PBEsol gives an ultrathin sheet of ordered AlTe0.25Se0.5S0.25 (+4% uniaxial strain in its plane, at right angles to a shortest lattice vector, other dimensions held) (remark: doubtful) an ionization potential of 5.38 eV.
HSEsol gives an ultrathin sheet of BiSbSe3 an ionization potential of 6.09 eV.